Calculated properties

formula; symmetry; theory; remark; mixing energy relative to BaSnO₃ and SrSnO₃ in the Pm3̄m structure [meV atom⁻¹]
BaSr2Sn3O9; P-3m1; MACE-MPA-0 (machine-learned potential); doubtful: the cell and its end members may not have kept one structure; 0.791